At the vdW-DF3-opt2 level, Br1 Cl1 Sr2 Te1 in P3m1, No. 156 (remark: doubtful: it includes the strain energy of another functional's geometry) shows a mixing enthalpy with respect to P$\bar{3}$m1 Sr$_{2}$TeBr$_{2}$ and P$\bar{3}$m1 Sr$_{2}$TeCl$_{2}$ of 5.680 meV/atom.